DFT results

With r2SCAN, we obtain for Pd5SnBi in P4/mmm, No. 123 a maximum ρλ over the transport axes of 16.9 ×10⁻¹⁶ Ω m².